Simulation summary

Calculations on the Ta(CH3)3Cl2···CH3SH precursor complex on the gas-phase protolysis pathway to Ta(CH3S)(CH3)2Cl2 + CH4 (in the singlet electronic state) with ωB97X-D3(BJ) yield an entropy minus the summed entropies of the isolated reactants, all at 1 bar and 298 K of -163.2 J/(mol K) and a Hirshfeld charge of the first reactant fragment of -0.22 e.